Computed values

Q: What does r2SCAN, intrinsic part, bands filled at 300 K give for ThSe (Fm-3m)?
A: The SHC for spin along the spin-current direction (r2SCAN) is 0 ħ/e S/cm and the spin-Hall conductivity (SHC) at the r²SCAN level is -271 ħ/e S/cm.

Q: What does r2SCAN+rVV10 give for Ga₂PSe (P6₃/mmc)?
A: The magnetic moment is 0.00 μB per atom.

Task: estimate the r2SCAN+rVV10 result for AlSnGeSb (R3m).
Answer: magnetic moment 0.00 μB per atom

Q: What does DFT-r2SCAN give for HgHfF₆ (R3̄)?
A: The formation energy per atom is -3.11 eV per atom.

Task: estimate the r2SCAN, Reuss's bound at 300 K result for PtGa₂O₅ (C2/m).
Answer: BR (300 K, r2SCAN) 94.1 GPa

Task: estimate the r2SCAN+rVV10 result for zirconium selenite (Zr(SeO₃)₂) (Pa3̄).
Answer: magnetic moment 0.00 μB per atom

Q: What does r2SCAN's bands and phonons, by Fröhlich's formula give for hexagonal delafossite copper scandium oxide?
A: The Fröhlich coupling constant α of the more strongly coupled carrier (r2SCAN phonons) is 3.4.

Q: What does DFT-r2SCAN give for ScMo2C3 (P63/mmc) (spin-orbit: if heavy)?
A: The Allen-Dynes logarithmic average frequency ωln (r2SCAN, any SOC correction included) is 37.9 meV, the clean-limit London penetration depth (r2SCAN, with any spin-orbit correction) is 60 nm, the ξ_clean (r²SCAN, incl. spin-orbit coupling correction, if any) is 42 nm, the superconducting gap variation across the Fermi surface (r2SCAN, SOC-corrected where applicable) is 32 % and the r2SCAN λ⟨ω²⟩ with spin-orbit correction where applied is 1558 meV².

Q: What does r2SCAN+rVV10 give for IrSiSe (P2₁/c)?
A: The formation energy per atom is -0.64 eV per atom.

Q: What does r2SCAN+U give for DyMoO₃ (Pnma) (temperature: 300)?
A: The four-phonon scattering fraction for heat-carrying modes at 300 K from the Boltzmann transport equation with r2SCAN+U is 29.0 % and the phonon mean free path at 50% cumulative lattice thermal conductivity at 300 K (BTE, r2SCAN+U) is 2.2 nm.

Task: estimate the HSE06+D3 result for LiBe₅NOF₁₂ (P1).
Answer: calculated Eg^dir 4.56 eV, ρ_calc 2.17 g/cm3 and energy relative to the most stable decomposition products 20 meV/atom

Task: estimate the r2SCAN+U result for FeAlBP₃O₁₂ (P3̄).
Answer: bulk modulus K 80 GPa

Q: What does HSEsol give for Ag₂SiTe₂Se (Cmc2₁)?
A: The atomic volume is 27.4 Å³ per atom.

Task: estimate the DFT-r2SCAN result for rhodium(III) oxide(II).
Answer: ρ_calc 8.31 g/cm3, energy relative to the most stable decomposition products -33 meV/atom and energy of cohesion 4.76 eV per atom
Experiment gives it a density of 8.36 g/cm³ (II, orthorhombic Pbna, 298 K, X-ray density).

Task: estimate the r2SCAN+rVV10 result for SiAs4S4 (I-4).
Answer: formation energy per atom -0.25 eV per atom

Q: What does r2SCAN+rVV10 give for alpha-tungsten trioxide (P4/nmm)?
A: The magnetic moment is 0.00 μB per atom.

Task: estimate the r2SCAN+U result for Ag₃Cr₇O₁₂ (P6₃/mcm) (remark: the magnetic order is undecided).
Answer: magnetic moment 0.00 μB per atom

Task: estimate the r2SCAN+rVV10 result for BaBiF (P4/nmm).
Answer: atomic volume 30.0 Å³ per atom

Task: estimate the DFT-r2SCAN result for Ga2As2H2ICl (Pm).
Answer: calculated Kane energy at the minimum direct band gap 1.39 eV

Task: estimate the perturbation theory (r2SCAN) result for SrCuScTe₃ (Cmcm) (temperature: 600, bands: hse06, carriers: electrons, doping: 19).
Answer: AMSET input high-frequency relative permittivity 9.9

Q: What does DFT-r2SCAN give for TiSnO₃ (I4/m)?
A: The formation energy per atom is -2.51 eV per atom.

Q: What does DFT-r2SCAN give for ordered YSe₀.₇₅S₀.₂₅ (I4/mmm) (spin-orbit: if heavy)?
A: The Allen-Dynes logarithmic average frequency ωln (r2SCAN, any SOC correction included) is 9.1 meV, the clean-limit London penetration depth (r2SCAN, with any spin-orbit correction) is 49 nm, the ξ_clean (r²SCAN, incl. spin-orbit coupling correction, if any) is 71 nm, the superconducting gap variation across the Fermi surface (r2SCAN, SOC-corrected where applicable) is 52 % and the r2SCAN λ⟨ω²⟩ with spin-orbit correction where applied is 167 meV².

Q: What does DFT-r2SCAN give for Ag₂Cr₃Hf₄Si₃O₂₄ (Pnc2)?
A: The clamped-ion dielectric permittivity ε(∞) is 3.58, the minimum optical vibrational frequency is 27 cm^-1, the highest Γ-point phonon frequency including LO–TO splitting is 1124 cm^-1, the largest principal refractive index is 1.97 and the maximum principal-axis Born charge Z* for Hf is 6.76 e.

Task: estimate the r2SCAN+rVV10 result for SrAl2Ge2 (P-3m1).
Answer: atomic volume 22.9 Å³ per atom

Task: estimate the DFT-r2SCAN result for InSn₄ (P6/mmm).
Answer: magnetic moment 0.00 μB per atom

Task: estimate the DFT-r2SCAN result for BaSr₃In₆Ga₂Ge₁₅ (R3).
Answer: energy relative to the most stable decomposition products 41 meV/atom

Q: What does DFT-r2SCAN give for BaPbTi₂O₆ (Amm2)?
A: The magnetic moment is 0.00 μB per atom.

Q: What does DFT-r2SCAN give for Re₃H (R3̄c)?
A: The magnetic moment is 0.00 μB per atom.

Task: estimate the DFT-HSE06 result for ordered Cs₁₄Hg₀.₅Zn₃.₅P₇ (R3).
Answer: formation energy per atom -0.39 eV per atom

Task: estimate the rev-vdW-DF2 result for NaSbN2 (R3m).
Answer: formation energy per atom 0.10 eV per atom

Q: What does r2SCAN+rVV10 give for Tb₄FeCr₃O₁₂ (P2₁/c) (remark: 4f moments left out)?
A: The largest site-resolved magnetic moment is 3.80 Bohr magnetons, the saturation magnetization is 0.00 T and the energetic preference for ferromagnetism over the lowest-lying alternative ordering is -89 meV per magnetic atom.

Q: What does DFT-r2SCAN give for LaGa₂AlN₄ (P3₁21)?
A: The clamped-ion dielectric permittivity ε(∞) is 6.09, the min ω_opt(Γ) is 75 cm^-1, the highest Γ-point phonon frequency including LO–TO splitting is 781 cm^-1 and the average polar-mode frequency ⟨ω⟩ is 244 cm^-1.